We ran r2SCAN meta-GGA on an O atom (bonded to 3 Ga; 3.33 Å from the defect) at an O vacancy (charge 0; the missing O was bonded to 4 Ga; nearest metals Ga at 2.0 Å, Ga at 2.1 Å, Ga at 2.3 Å, Ga at 2.3 Å and Ga at 3.1 Å) in amorphous Ga2O3 (remark: such values missed their lab check; a learned potential made the glass) and found that its quadrupole coupling C_Q of ¹⁷O is 6.09 MHz and its field-gradient asymmetry η is 0.27.
We ran HSE06 on r2SCAN geometries on an O atom (bonded to 4 Zn; 2.92 Å from the defect) at interstitial H (charge -1; as a hydroxyl; nearest metals Zn at 2.3 Å, Zn at 2.4 Å, Zn at 2.6 Å, Ga at 2.6 Å and Zn at 2.6 Å) in amorphous ternary oxide containing gallium and zinc in a mole ratio of 1 to 5 (remark: such values missed their lab check; a learned potential made the glass; metals trap two of the electrons, and in HSE06 such forms are almost never as stable as charge +1; includes a lasting rearrangement of the glass) and found that its quadrupole coupling C_Q of ¹⁷O is -1.66 MHz.
We ran LAK on r2SCAN geometries on an O atom (bonded to 1 In, 2 Ga and 1 Zn; 3.61 Å from the defect) at interstitial H (charge -1; as a hydroxyl; nearest metals In at 2.3 Å, Ga at 2.5 Å, Ga at 2.6 Å, Ga at 2.7 Å and Zn at 3.0 Å) in amorphous mixed oxide of indium, gallium and zinc in the atomic proportions 2:3:1 (remark: such values missed their lab check; a learned potential made the glass; metals trap two of the electrons, and in HSE06 such forms are almost never as stable as charge +1; includes a lasting rearrangement of the glass) and found that its quadrupole coupling C_Q of ¹⁷O is -2.40 MHz.
We ran HSE06 on r2SCAN geometries on an O atom (bonded to 1 In and 2 Ga; to 1 In, 1 Ga and 1 Zn without the defect; 3.33 Å from the defect) at an O vacancy (charge +2; the missing O was bonded to 1 In, 2 Ga and 1 Zn; nearest metals In at 2.0 Å, Ga at 2.3 Å, Zn at 2.4 Å, Ga at 2.4 Å and In at 2.7 Å) in amorphous mixed oxide of indium, gallium and zinc in the atomic proportions 1:3:2 (remark: such values missed their lab check; a learned potential made the glass; includes a lasting rearrangement of the glass) and found that its quadrupole coupling C_Q of ¹⁷O is 4.27 MHz.
We ran r2SCAN meta-GGA on an O atom (bonded to 4 In; 3.58 Å from the defect) at an O vacancy (charge 0; the missing O was bonded to 2 In and 1 Ga; nearest metals In at 1.7 Å, Ga at 1.9 Å, In at 2.4 Å, In at 3.4 Å and In at 3.4 Å) in amorphous In-Ga oxide (In:Ga = 2:1) (remark: such values missed their lab check; a learned potential made the glass; it may ionize in a larger cell) and found that its quadrupole coupling C_Q of ¹⁷O is 2.74 MHz and its field-gradient asymmetry η is 0.83.
When an O atom (bonded to 4 In; 2.64 Å from the defect) at an O vacancy holding one H (charge +1; as H on metal; the missing O was bonded to 3 In and 1 Zn; nearest metals Zn at 2.0 Å, In at 2.1 Å, In at 2.2 Å, In at 2.8 Å and In at 3.5 Å) in amorphous In-Zn oxide (In:Zn = 2:1) is calculated with r2SCAN meta-GGA (remark: such values missed their lab check; a learned potential made the glass; the sign means little, as η is near 1), the quadrupole coupling C_Q of ¹⁷O is -2.33 MHz and the field-gradient asymmetry η is 0.97.
We ran HSE06 on r2SCAN geometries on an O atom (bonded to 2 In and 2 Ga; 2.37 Å from the defect) at interstitial H (charge -1; as H on metal; nearest metals Zn at 1.7 Å, Ga at 1.8 Å, In at 2.6 Å, Ga at 3.0 Å and Zn at 3.0 Å) in amorphous mixed oxide of indium, gallium and zinc in the atomic proportions 2:1:3 (remark: such values missed their lab check; a learned potential made the glass; usually not the lowest form at this charge; the sign means little, as η is near 1) and found that its quadrupole coupling C_Q of ¹⁷O is 2.86 MHz.
When an O atom (bonded to 4 Zn at 1.90 to 2.01 Å) in amorphous ternary oxide containing gallium and zinc in a mole ratio of 1 to 2 (sample 5, generated by quenching, no defect introduced) is calculated with r2SCAN meta-GGA (remark: such values missed their lab check; a learned potential made the glass), the quadrupole coupling C_Q of ¹⁷O is -1.29 MHz and the field-gradient asymmetry η is 0.39.
We ran r2SCAN meta-GGA on an O atom (bonded to 4 In at 2.13 to 2.23 Å) in amorphous In2O3 (defect-free, quenched sample 6) (remark: such values missed their lab check; a learned potential made the glass) and found that its quadrupole coupling C_Q of ¹⁷O is -1.98 MHz and its field-gradient asymmetry η is 0.59.
We ran r2SCAN meta-GGA on an O atom (bonded to 2 Ga and 1 Zn; 2.91 Å from the defect) at an O vacancy (charge 0; the missing O was bonded to 3 Ga; nearest metals Ga at 1.6 Å, Ga at 1.7 Å, Zn at 3.4 Å, Zn at 3.4 Å and Ga at 3.5 Å) in amorphous ternary oxide containing gallium and zinc in a mole ratio of 2 to 1 (remark: such values missed their lab check; a learned potential made the glass; includes a lasting rearrangement of the glass) and found that its quadrupole coupling C_Q of ¹⁷O is -4.70 MHz and its field-gradient asymmetry η is 0.74.
When an O atom (bonded to 3 Ga; 2.40 Å from the defect) at interstitial H (charge -1; as H on metal; nearest metals Ga at 1.6 Å, Ga at 2.1 Å, Ga at 2.5 Å, Ga at 3.0 Å and Ga at 3.7 Å) in amorphous ternary oxide containing gallium and zinc in a mole ratio of 5 to 1 is calculated with r2SCAN meta-GGA (remark: such values missed their lab check; a learned potential made the glass; usually not the lowest form at this charge; includes a lasting rearrangement of the glass), the quadrupole coupling C_Q of ¹⁷O is 5.05 MHz and the field-gradient asymmetry η is 0.44.
When an O atom (bonded to 3 In and 1 Ga; 3.62 Å from the defect) at an O vacancy with one H 2.3 Å away (charge +1; as H on metal; the missing O was bonded to 1 In, 1 Ga and 2 Zn; the metals nearest to the vacant site are Ga at 2.0 Å, Zn at 2.2 Å, Zn at 2.4 Å, In at 3.0 Å and Ga at 3.1 Å) in InGaZnO4 with an amorphous structure is calculated with HSE06 on r2SCAN geometries (remark: such values missed their lab check; a learned potential made the glass), the quadrupole coupling C_Q of ¹⁷O is -2.56 MHz.